DFT results

Crystal; Case; Functional; Length of the shortest aluminum–ruthenium bond [Å]; Maximum Al–Ru bond length [Å]; Smallest bond length d(Al–Al) [Å]; Longest Al–Al bond [Å]; Aluminum–oxygen bond distance to the adsorbate [Å]
clean RuAl(110); "surface Al atom (bonded to 6 Ru and 4 Al, and to O of the adsorbate; level with the adsorbate-free surface's top heavy atom) beside intact adsorbed acetylacetone (enol), θ = 1.00 nm⁻²"; r2SCAN+rVV10; 2.54; 2.79; 2.94; 3.00; 1.86